* Ba$_{3}$Sb$_{2}$P [P-62m], neutral phosphorus vacancy ($\mathrm{V_{P}}$), 36-atom simulation cell: r2SCAN (remark: doubtful: the moment doesn't fit the electron count, so bands are partly filled on this k-mesh) net magnetic moment of the simulation cell (spin only) 0.750 μB, largest atomic spin magnetic moment 0.025 μB